DFT results

Q: What does r2SCAN meta-GGA give for monoclinic Zn2SiF8 in C2/m, #12 (evaluated at temperature T = 300 K)?
A: The frequency below which heat is carried (50%) is 59 cm-1 and the frequency below which heat is carried (90%) is 180 cm-1.

Q: What does r2SCAN meta-GGA give for T2-Al2MgC2 in P-3m1, #164?
A: The mean phonon frequency (Mg) is 243 cm-1, the mean phonon frequency (Al) is 394 cm-1 and the mean phonon frequency (C) is 568 cm-1.

Q: What does HSE06 + SOC give for p-type transport in monoclinic Al3BN4 in Cm, #8?
A: The highest power factor over relaxation time (300 K) is 11 ×10¹⁰ W/(m K² s), the highest power factor over relaxation time (600 K) is 36 ×10¹⁰ W/(m K² s) and the highest power factor over relaxation time (900 K) is 61 ×10¹⁰ W/(m K² s).

Task: estimate the r2SCAN meta-GGA result for orthorhombic ZnAuCuNi in Pmmm, #47.
Answer: superconducting temperature at other mu star (0.10) 0.00 K and superconducting temperature at other mu star (0.16) 0.00 K

Q: What does HSE06 + SOC give for mobile electrons in aluminate sodalite Al6Sr4O12S?
A: The Seebeck coefficient at 300 K (doping 1e+18 per cm³) is -386 μV/K, the Seebeck coefficient at 300 K (doping 1e+19 per cm³) is -197 μV/K and the Seebeck coefficient at 300 K (doping 1e+20 per cm³) is -60 μV/K.

Task: estimate the r2SCAN meta-GGA result for tetragonal WZrMgO6 in P42nm, #102 (remark: signs depend on the cell's orientation).
Answer: piezoelectric strain coefficient (d15) -3.7 pC/N, piezoelectric strain coefficient (d31) -0.2 pC/N and piezoelectric strain coefficient (d33) -0.6 pC/N

Q: What does r²SCAN and r²SCAN+rVV10 give for GeSb2Te4 in R3m?
A: The static permittivity is 96.6.

Q: What does r2SCAN meta-GGA give for Lu3Y13O24 in C2?
A: The elastic constant (C44) is 77.1 GPa, the elastic constant (C55) is 56.5 GPa, the elastic constant (C66) is 75.3 GPa, the elastic constant (C15) is 0.2 GPa, the elastic constant (C25) is 0.0 GPa and the elastic constant (C35) is 0.3 GPa.

Q: What does r2SCAN meta-GGA give for monoclinic BiLaO2Se in P21/m, #11 (evaluated at temperature T = 600 K)?
A: The frequency below which heat is carried in 100 nm grains (50%) is 50 cm-1 and the frequency below which heat is carried in 100 nm grains (90%) is 332 cm-1.

Task: estimate the HSE06 hybrid DFT result for the N 1s photoelectron line of tetragonal Ti2CN in P4/mmm, #123.
Answer: binding energy from the Fermi level 396.75 eV

Task: estimate the r²SCAN+rVV10 result for monoclinic Dy2KCl7 in P21/c, #14 (evaluated at temperature T = 300 K).
Answer: median free path (heat carriers) 4.1 nm, median speed (heat carriers) 1.4 km/s and median lifetime (heat carriers) 2.6 ps

Q: What does r²SCAN + SOC give for holes in Zn2TeSe in P3m1 (remark: The undoped crystal's own electrons and holes change the coefficient by 10 μV/K or more up to 10¹⁸ per cm³ at 900 K, and the second set's often at heavier doping and lower temperature too. Those values hang on the gap, and on giving electrons and holes the same relaxation time. r2SCAN usually makes a gap too narrow. HSE06 gives these bands a gap of 1.21 eV)?
A: The Seebeck coefficient at 300 K (doping 1e+18 per cm³) is 387 μV/K, the Seebeck coefficient at 300 K (doping 1e+19 per cm³) is 201 μV/K, the Seebeck coefficient at 300 K (doping 1e+20 per cm³) is 74 μV/K and the Seebeck coefficient at 300 K (doping 1e+21 per cm³) is 25 μV/K.